Calculated properties

r2SCAN meta-GGA predicts that SrIn2SnO6 (space group R-3, no. 148) has a static relative permittivity of 9.1.
r2SCAN meta-GGA predicts that RbPbIO6 (space group P6322, no. 182) has a static relative permittivity of 8.0.
r2SCAN meta-GGA predicts that Ca4MgAl2Si3O14 (space group P1) has a static relative permittivity of 10.4.
r2SCAN+U and HSE06 gives TaVO4 (space group C2/m, no. 12) a static relative permittivity of 14.3.
r2SCAN+U and HSE06 predicts that CoTiTeO6 (space group P-31c) has a static relative permittivity of 16.2.
r2SCAN and r2SCAN+rVV10 gives AgCu2NbSe4 (space group P-42m, no. 111) a static relative permittivity of 6.9.
r2SCAN+U and HSE06 predicts that BaZnFeF7 (space group P21/c, no. 14) has a static relative permittivity of 10.2.
r2SCAN and HSE06 predicts that Ag2PdCr2S6 (space group C2/m) has a static relative permittivity of 9.8.
r2SCAN meta-GGA gives LaYCu2O2S2 (space group P4mm, no. 99) a static relative permittivity of 21.1.
r2SCAN and r2SCAN+rVV10 predicts that K2ZnTe2 (space group Ibam, no. 72) has a static relative permittivity of 7.9.
r2SCAN+U gives Zn2Mo3O8 (space group P63mc, no. 186) a static relative permittivity of 13.4.
r2SCAN meta-GGA gives GaAl3As4 (space group P-43m, no. 215) a static relative permittivity of 11.0.
r2SCAN and r2SCAN+rVV10 gives BaSn2O2(OH)2 (space group P21/m, no. 11) a static relative permittivity of 10.1.
r2SCAN meta-GGA predicts that Ba4Nb2O9 (space group P63/m, no. 176) has a static relative permittivity of 18.0.
r2SCAN meta-GGA gives wurtzite BN a static relative permittivity of 6.9. As measured, BN (cubic) has a static permittivity of 7.1 (polycrystal, 298 K, hot-pressed compact of crystallites, infrared reflectivity oscillator analysis).
r2SCAN meta-GGA predicts that Sc2(SO3)3 (space group P63/m) has a static relative permittivity of 7.6.
r2SCAN and HSE06 predicts that BaAg2ZnF8 (space group P-1, no. 2) has a static relative permittivity of 7.4.
r2SCAN meta-GGA gives Zn2MoO4(TeO3) (space group P21, no. 4) a static relative permittivity of 10.3.
r2SCAN meta-GGA gives Mg2GeSiN4 (space group Pmn21, no. 31) a static relative permittivity of 8.5.
r2SCAN+U and HSE06 gives PrMnGeO5 (space group P-1, no. 2) a static relative permittivity of 12.6.
r2SCAN+U and HSE06 gives MgFe(CO3)2 (space group P-1, no. 2) a static relative permittivity of 7.0.
r2SCAN meta-GGA gives InV3O9 (space group C2/c, no. 15) a static relative permittivity of 8.4.
r2SCAN meta-GGA gives Ag2HgGeS4 (space group I-42m, no. 121) a static relative permittivity of 14.1.
r2SCAN+U and HSE06 predicts that AgMoF6 (space group P-1, no. 2) has a static relative permittivity of 6.4.
r2SCAN and r2SCAN+rVV10 predicts that Ga2Te5 (space group C2/m, no. 12) has a static relative permittivity of 30.4.
r2SCAN and r2SCAN+rVV10 gives TeSe3O (space group P1, no. 1) a static relative permittivity of 19.7.
r2SCAN and r2SCAN+rVV10 predicts that CaCd2Sb2 (space group P-3m1, no. 164) has a static relative permittivity of 21.9.
r2SCAN and r2SCAN+rVV10 gives BaBiCuSe3 (space group P21/m, no. 11) a static relative permittivity of 27.2.
r2SCAN meta-GGA gives AgSiF5 (space group C2/c, no. 15) a static relative permittivity of 5.7.
r2SCAN meta-GGA gives SrGa4O7 (space group C2/c, no. 15) a static relative permittivity of 9.5.
r2SCAN+U and HSE06 predicts that cubic perovskite KVF3 has a static relative permittivity of 7.1.
r2SCAN meta-GGA predicts that Ca3MoO6 (space group P21/c) has a static relative permittivity of 29.1.